Task: estimate the r²SCAN result for F_i in Hf12ZrN7 [R-3].
Answer: binding energy of an extra fluorine atom to the host lattice 3.00 eV, V(host + one F atom) − V(host) 3.1 Å^3 and change in total magnetic moment of the cell on adding one F atom 0.00 μ_B

Task: estimate the r²SCAN result for F_i in MAX-phase Mo2GaC.
Answer: binding energy of an extra fluorine atom to the host lattice 1.64 eV, V(host + one F atom) − V(host) 8.8 Å^3 and change in total magnetic moment of the cell on adding one F atom 0.00 μ_B

Task: estimate the r²SCAN result for F_i in Hf4AuC2N [R-3m].
Answer: binding energy of an extra fluorine atom to the host lattice 2.64 eV, V(host + one F atom) − V(host) 8.4 Å^3 and change in total magnetic moment of the cell on adding one F atom 0.00 μ_B

Q: What does r²SCAN give for interstitial F in Mn3Fe2Ge3 [P63/mcm]?
A: The binding energy of an extra fluorine atom to the host lattice is 2.62 eV, the V(host + one F atom) − V(host) is 11.5 Å^3 and the change in total magnetic moment of the cell on adding one F atom is 1.67 μ_B.

Q: What does r²SCAN give for interstitial F in ScTaN2 [P63/mmc]?
A: The binding energy of an extra fluorine atom to the host lattice is -1.04 eV, the V(host + one F atom) − V(host) is 11.3 Å^3 and the change in total magnetic moment of the cell on adding one F atom is 0.00 μ_B.

Task: estimate the r²SCAN result for F_i in Sc2InN [P63/mmc].
Answer: binding energy of an extra fluorine atom to the host lattice 3.84 eV, V(host + one F atom) − V(host) 10.2 Å^3 and change in total magnetic moment of the cell on adding one F atom 0.00 μ_B

Task: estimate the r²SCAN result for F_i in Hf2Zr2O [P4/mmm].
Answer: binding energy of an extra fluorine atom to the host lattice 3.63 eV, V(host + one F atom) − V(host) 4.3 Å^3 and change in total magnetic moment of the cell on adding one F atom 0.00 μ_B

Task: estimate the r²SCAN result for interstitial F in Hf2B3 [Cmcm].
Answer: binding energy of an extra fluorine atom to the host lattice 2.24 eV, V(host + one F atom) − V(host) 9.5 Å^3 and change in total magnetic moment of the cell on adding one F atom 0.00 μ_B